Simulation summary

Calculations on an O atom (neighbours Ga at 1.87 Å (which has 4 O), Zn at 1.95 Å (3 O), Zn at 2.05 Å (4 O), In at 2.38 Å (6 O); 3.64 Å from the defect) at an O vacancy holding one H (charge -1; as H on metal; the missing O was bonded to 1 Ga and 2 Zn; nearest metals Ga at 1.8 Å, Zn at 2.1 Å, Zn at 2.6 Å, In at 2.9 Å and Ga at 3.1 Å) in low-density a-InGaZnO4 (ρ = 5.53 g/cm³) with r2SCAN ΔSCF (remark: not checked against measurements; a learned potential made the glass; the structure isn't a minimum in HSE06; it may ionize in a larger cell; metals trap two of the electrons, and in HSE06 such forms are almost never as stable as charge +1; includes a lasting rearrangement of the glass; without the cell's charged background, about 0.2 eV higher per unit of positive charge) yield an O 1s XPS binding energy shift vs. the mean over O atoms in the defect-free film of 0.43 eV.

With HSE06 ΔSCF on r2SCAN+rVV10 geometries, we obtain for an O atom (in Cl2HOZr; bonded to H and Zr; donating an H bond to O) of the adsorbed product of the step O-ZrCl3* + H2O → O-ZrCl2(OH)* + HCl (earlier: ZrCl4 binds at O-H and loses Cl as HCl) on OH-terminated α-cristobalite SiO2(101) bearing 4.9 single Si–OH groups per square nanometer (coverage 0.61 × 10¹⁴ cm⁻²) (remark: not checked against measurements; the product may have lower forms) an O 1s XPS peak shift in binding energy, referenced to O with 2 bonded H neighbours in H2O vapour of -2.98 eV.

Calculations on an O atom (bonded to 2 Hf at 1.94 to 1.98 Å with an angle of 109°; 3.0 Å from the defect's centre; 1.2 Å into the amorphous HfO2 from the interface) at an O dangling bond (backed by one Hf) with F in place of the O (charge 0; 1.3 Å into the amorphous HfO2 from the interface) in a stack of amorphous HfO2/monolayer WSe2 stack with PBEsol ΔSCF on HSE06+D3(BJ) geometries (remark: atoms' shifts narrowly missed their lab check; one small model of the interface) yield a change in the same atom's O 1s binding energy on introducing the defect of -0.18 eV, an initial-state term of ΔE_B(O 1s) relative to the same atom in the defect-free model of -0.17 eV and a final-state (screening) contribution to the O 1s binding energy shift relative to the same atom in the defect-free structure of -0.01 eV.

Calculations on an O atom (neighbours Zn at 2.08 Å (which has 4 O), In at 2.09 Å (5 O), In at 2.17 Å (5 O), In at 2.37 Å (6 O)) in amorphous In-Zn-O with In:Zn = 5:1 (defect-free quenched configuration #1) with LAK ΔSCF on r2SCAN geometries (remark: not checked against measurements; a learned potential made the glass) yield an O 1s XPS binding energy shift vs. the mean over O atoms in the defect-free film of 0.50 eV.

With r2SCAN ΔSCF, we obtain for an O atom (of a hydroxyl; neighbours Ga at 1.88 Å (which has 4 O), Zn at 2.04 Å (4 O); H at 0.981 Å; 0.98 Å from the defect) at interstitial H (charge +1; as a hydroxyl; nearest metals Ga at 2.3 Å, Zn at 2.4 Å, Ga at 2.7 Å, Zn at 2.9 Å and Ga at 3.6 Å) in In-Ga-Zn oxide (amorphous, 1:1:2 metal atomic ratio) (remark: a learned potential made the glass; without the cell's charged background, about 0.2 eV higher per unit of positive charge) an O 1s XPS binding energy shift vs. the mean over O atoms in the defect-free film of 1.41 eV.

With RPBE ΔSCF on r2SCAN+rVV10 geometries, we obtain for an O atom (in C10H9Co2O4; bonded to C, and to Ru of the surface) of reacted dicobalt hexacarbonyl tert-butylacetylene (split into C10H9Co2O4 (on Al and Ru), 2 × CO (on Ru) and H (on Ru)) on clean (110) surface of RuAl (coverage 1.00 × 10¹⁴ cm⁻²) (remark: not checked against measurements; other products may be lower) a core-level O 1s binding-energy shift (relative to O bonded to C in gaseous CCTBA, after adding the adsorbate-free surface's work function) of -3.87 eV.

With PBEsol ΔSCF on r2SCAN geometries, we obtain for the H_i–V_Cu pair in cuprite (Cu2O) (charge 0, atom: O with 1 H at 1.04 Å and 3 Cu at 1.89 Å, 1.0 Å from the defect) (remark: such values missed their lab check) an O 1s core-electron binding energy shift (ΔCEBE) relative to the pristine lattice of 0.81 eV.

Calculations on an O atom (of a hydroxyl; neighbours Zn at 2.00 Å (which has 3 O), Zn at 2.01 Å (4 O), Zn at 2.02 Å (4 O); H at 1.021 Å; 1.02 Å from the defect) at interstitial H (charge -1; as a hydroxyl; nearest metals Zn at 2.4 Å, Zn at 2.5 Å, Zn at 2.5 Å, Zn at 2.6 Å and Zn at 2.7 Å) in amorphous In-Zn-O with In:Zn = 1:5 with r2SCAN ΔSCF (remark: a learned potential made the glass; metals trap two of the electrons, and in HSE06 such forms are almost never as stable as charge +1; includes a lasting rearrangement of the glass; without the cell's charged background, about 0.2 eV higher per unit of positive charge) yield an O 1s XPS binding energy shift vs. the mean over O atoms in the defect-free film of 0.91 eV.

With HSE06 ΔSCF, we obtain for an O atom (bonded to 3 Hf at 2.01 to 2.16 Å; 4.6 Å into the amorphous HfO2 from the SiO2/HfO2 interface nearest the channel's upper face) in a stack of Al-incorporated HfO2/SiO2 on Si(001) (remark: atoms' shifts narrowly missed their lab check; one small model of the interface; includes this model's interface dipole) an O 1s BE shift (vs. mean line inside the a-SiO2 on top of the channel) of -0.99 eV.

With HSE06 ΔSCF on r2SCAN geometries, we obtain for the N_O defect in β-Ga2O3 (charge -1, on the O site with 4 Ga at 1.87 to 2.07 Å, atom: O with 4 Ga at 1.84 to 2.15 Å, 2.7 Å from the defect) (remark: such values missed their lab check) an O 1s XPS chemical shift vs. the equivalent site in the defect-free crystal of -0.71 eV and an O 1s core-level shift with respect to the site-averaged pristine bulk value of -0.61 eV.

Calculations on the V_Be defect in bromellite (BeO) (charge -2, atom: O with 3 Be at 1.54 to 1.55 Å, 1.8 Å from the defect) with r2SCAN ΔSCF (remark: such values missed their lab check) yield an O 1s core-electron binding energy shift (ΔCEBE) relative to the pristine lattice of -2.77 eV, an initial-state term of ΔE_B(O 1s) (defective minus perfect crystal) of -2.88 eV and a final-state contribution to the O 1s core-level shift relative to the perfect crystal of 0.11 eV.

With LAK ΔSCF on r2SCAN geometries, we obtain for an O atom (bonded to 1 Al at 1.82 Å, 2 Ti at 1.99 to 2.23 Å and 1 Hf at 2.08 Å; 1.0 Å outside the electrode's outer plane) in a stack of amorphous HfO2 sandwiched between Ti3AlC(001) electrodes (remark: atoms' shifts narrowly missed their lab check; one small model of the interface; the stack's own moments are left out; the shift's zero is unsure by a few tenths of an eV) a ΔE_B(O 1s) relative to the a-HfO2 average taken 3–5.5 Å from the metal electrode of -0.41 eV.